DFT results

Au at the coincidence interface of Mo(110) with TiN(001), most stable interstitial site, one solute atom per 0.84 nm², matched at 12:10 surface cells, rotated by 26.2°, TiN strained by -1.9% and -4.1% | r2SCAN meta-GGA (remark: not checked against measurements; an idealized interface, with no sites tried inside the TiN) | E_seg relative to a substitutional site in bulk Mo (negative if bound): -0.65 eV
In at the Σ13 symmetric tilt grain boundary of bcc Mo with boundary plane (510) and tilt axis [001], substitutional at the most compressed Mo site, one solute per 0.76 nm² | r2SCAN meta-GGA (remark: this method missed its lab check) | E_seg relative to a substitutional site in bulk Mo (negative if bound): 0.10 eV